Simulation summary

Within PBEsol (partly with r2SCAN force constants) + T-matrix and Boltzmann transport, As on C's site in 3C-SiC (space group F-43m) (charge +1, no free-carrier scattering) (remark: the same calculation in r2SCAN missed its lab check on dopants that give free carriers; the defect's scattering is probably a little low; may not be converged in the phonon mesh; rough, as it's largely extrapolated to long waves) is found to have a lattice thermal conductivity at 300 K (1e21 defects/cm³) of 79.2 W/(m K).